DFT results

formula  symmetry  system  theory  remark  result
(101) surface of α-cristobalite SiO2 with 4.9 Q³ silanols/nm²  -  band of the Si-O stretch of OH bonded to Si (mixed with the bend of OH bonded to Si; motion of the slab's own bonds; one mode per cell) at the reacting site before the step Hf-O-H* + Zr(NMe2)4 → Hf-O-Zr(NMe2)3* + HNMe2 (earlier: HfCl4 binds at O-H and loses Cl as HCl, then H2O replaces the grafted group's Cl with OH, releasing HCl (three times)), in-plane cell area of 1.6 nm²  PBEsol  not checked against measurements  IR intensity per cell with the field normal to the surface 35 km/mol
V2AlC  P63/mmc  Os on V's site  RPBE on r²SCAN geometries  not checked against measurements  Os impurity formation energy, referenced to bulk Os and bulk V 1.37 eV
Ir  Fm-3m, no. 225  (111) cleavage with Al replacing Ir atoms at the fracture plane, 1 Al per 4 primitive in-plane unit cells (planar density 3.91 × 10¹⁴ cm⁻²), electrically neutral cell, cleaved between layers initially 2.22 Å apart, Al on the relaxed fracture surface  r2SCAN  -  Al Bader charge 1.98 e; shortest Al-Ir interatomic distance 2.72 Å; Al height above the topmost host atom 0.11 Å
V_N–2H complex near the interface of Si3N4 on the polar GaN faces  -  GaN(0001)/a-Si3N4, Ga face, interface 1, distance 5.1 Å into a-Si3N4  HSE06  one site in one model; includes a wider rearrangement of the stack; its rebonding leaves an atom further out short of a bond; the passivant doesn't stay bonded at the defect; not checked against measurements  binding energy (positive if bound) relative to 2 separate atoms of interstitial H 1.8 Å into the amorphous Si3N4 (Fermi level at the VBM of GaN) -4.90 eV
the reaction CH3CH(CH3)OH* → CH3CH(CH2)OH* + H* on Rh(111) precovered with 1.9 (Cp) per nm²  -  1.57 nm² cell  rev-vdW-DF2  -  C–H distance in the transition state, breaking bond 1.52 Å; magnitude of the imaginary vibrational wavenumber at the saddle point, slab kept rigid 959 cm⁻¹; total net Bader charge of the adsorbed species in the TS geometry -0.08 e; zero-point energy correction to the forward activation energy -0.17 eV
4H-SiC  P63mc, no. 186  Si-site In, 4H, hexagonal Si site, charge state -1  HSE06 (partly with r²SCAN force constants) + T-matrix  not checked against measurements; the defect's scattering is probably a little low; a charged defect's resonance can depend on the cell's size; from a small supercell, whose images affect the defect strongly  lowest resonant phonon-scattering frequency, sharp or broad, from the scattering phase shifts 4.5 THz
an adatom of H on free-standing monolayer WSi2N4  -  -  r²SCAN+rVV10  such values missed their lab check  (+/-) thermodynamic transition level above the valence band edge 0.79 eV; (+/-) thermodynamic transition level below the conduction band edge 1.45 eV; charge-state transition energy E(+1/-1) on the absolute vacuum scale -4.43 eV
amorphous In-Ga-Zn oxide (In:Ga:Zn = 3:2:1)  -  Ga atom (bonded to 4 O at 1.82 to 1.86 Å), defect-free, quenched sample 4  HSE06 on r²SCAN geometries  such values missed their lab check; a learned potential made the glass  ⁷¹Ga QCC (C_Q) -16.7 MHz
p(2×2) asymmetric-dimer reconstruction of clean Ge(100)  -  S atom (in SH; bonded to H, and to Ge of the surface) of the adsorbed product of the step H2S → SH* + H* (H2S dissociates at a bond to H), adsorption density 0.78 nm⁻²  r²SCAN ΔSCF on r²SCAN+rVV10 geometries  not checked against measurements; the product may have lower forms  shift in S 2p3/2 core ionisation energy relative to sulfur attached to 2 H in H2S gas -3.44 eV; initial-state component of the S 2p3/2 binding energy shift with respect to S coordinated by 2 H atoms in gaseous H2S -0.18 eV; final-state relaxation contribution to the S 2p3/2 chemical shift from sulfur bonded to 2 hydrogen atoms in the free H2S molecule -3.26 eV
bare anatase (101) face of TiO2  -  band of the Mo-O stretch of O bonded to Mo and two Ti (one mode per cell) at the reacting site before the step MoO2Cl* → MoO2* + Cl* (earlier: MoO2Cl2 dissociates at its bond to Cl), in-plane cell area of 1.2 nm²  rev-vdW-DF2  -  average length of the stretching bonds 1.827 Å
perovskite-type SrTiO3 with 2 Er on the Ti sublattice and 1 vacancy on the O sublattice per 8 formula units  -  minimum-energy configuration among those sampled, fully optimized, P1 symmetry, a ≤ b ≤ c in pseudocubic notation  PBEsol on r²SCAN+rVV10 geometries  not checked against measurements  average Born effective charge of Sr along the a axis 2.47 e; mean strontium dynamical effective charge along the b axis 2.56 e; mean cc component of the Born effective charge tensor of Sr 2.57 e; average Born effective charge of Ti along the a axis 5.59 e; mean titanium dynamical effective charge along the b axis 5.79 e; mean cc component of the Born effective charge tensor of Ti 4.94 e
tetragonal (P42/nmc) Hf0.5Zr0.5O2 with La on 9.38% of the cation sites and P on 9.38% of the cation sites  -  stress-free, one quasi-random Hf13Zr13La3P3O64 cell  r²SCAN+rVV10  not checked against measurements; the tetragonal cell is distorted, and is tetragonal only on average  average ion-clamped dielectric constant ε∞ 4.65
gas-phase oxidative addition MoHCp(CO)2 + HCl → MoH2CpCl(CO)2  -  -  collision theory for hard spheres 5 Å across  not checked against measurements; no saddle was found, and the real rate may be far lower; may be far slower at low pressure  upper-bound log₁₀[k∞(100 °C)/(cm³ molec⁻¹ s⁻¹)] -9.4; upper-bound log₁₀[k∞(200 °C)/(cm³ molec⁻¹ s⁻¹)] -9.4; upper-bound log₁₀[k∞(300 °C)/(cm³ molec⁻¹ s⁻¹)] -9.3; upper-bound log₁₀[k∞(400 °C)/(cm³ molec⁻¹ s⁻¹)] -9.3
hexagonal La2O3  P-3m1  F on O's site next to N on O's site, charge -1, spin 1/2, on the O site with 6 La at a mean 2.73 Å and the O site with 4 La at a mean 2.39 Å, about Cs symmetry, nucleus: F with 6 La at 2.73 to 2.87 Å and 5 O at 3.02 to 3.10 Å, part of the defect, 5.04 Å from the atom with the most spin  PBEsol on HSE06 geometries  this charge is never the stable one; the defect's images may have set the spin's place; in a test radical the isotropic part was over 25% off the all-electron value  isotropic part of the fluorine-19 hyperfine coupling -0.82 MHz; anisotropic hf coupling A_aniso of ¹⁹F (A∥ = A_iso + 2A_aniso) 1.09 MHz
wurtzite GaN  P63mc  Sn on Ga's site next to a vacancy of Ga, in its lowest form at each charge  HSE06  not checked against measurements  CTL (-1/-2) referenced to the valence band edge, cell volume changed hydrostatically by -1.5% 1.983 eV; CTL (-1/-2) referenced to the valence band edge, cell volume changed hydrostatically by +1.5% 1.957 eV; CTL (-1/-2) referenced to the valence band edge, -2% in-plane biaxial strain on (001) 1.991 eV; CTL (-1/-2) referenced to the valence band edge, +2% in-plane biaxial strain on (001) 1.812 eV; thermodynamic transition level (-1/-2) relative to the valence band maximum, uniaxial stress along [100] giving -1% strain, energetically preferred orientation 1.948 eV; thermodynamic transition level (-1/-2) relative to the valence band maximum, uniaxial stress along [100] giving +1% strain, energetically preferred orientation 1.946 eV
gas-phase reaction TiHBr3 + H2 → TiH2Br2 + HBr  -  -  PW6B95-D3(BJ)//ωB97X-D3(BJ)  the same calculation in ωB97M-V missed its lab check on transition metals' reaction enthalpies  reaction enthalpy ΔHr (298 K) 190.5 kJ/mol